Calculated properties

r2SCAN meta-GGA predicts that Sc2ZrSe4 (space group C2/m, monoclinic) has a volume of 23.4 Å³/atom.

r2SCAN meta-GGA gives RuRhPt6 (space group C2/m, monoclinic) a field gradient Vzz (Ru) of -0.73 ×10²¹ V/m², a field gradient's asymmetry (Ru) of 0.66, a quadrupole coupling size (Ru) of 8.13 MHz, a highest NQR line (Ru) of 2.28 MHz, a field gradient Vzz (Rh) of 1.38 ×10²¹ V/m² and a field gradient's asymmetry (Rh) of 0.46.

r2SCAN meta-GGA predicts that MgZrBi (space group P4/nmm, tetragonal) has an interband ε2 (0.5 eV) of 2.1, an interband ε2 (0.75 eV) of 2.7, an interband ε2 (1 eV) of 4.5, an interband ε2 (1.25 eV) of 4.6, an interband ε2 (1.5 eV) of 6.6 and an interband ε2 (2 eV) of 18.

r2SCAN meta-GGA gives La2EuS4 (space group I-42d, tetragonal) an electrons per atom (filled shells, La 5d) of 1.7, an electrons per atom (filled shells, La 4f) of 0.2, a band centre from the valence band top (filled shells, La 4f) of -3.15 eV, an electrons per atom (filled shells, Eu 5d) of 1.4, an electrons per atom (filled shells, Eu 4f) of 6.9 and a band centre from the valence band top (filled shells, Eu 4f) of -0.11 eV.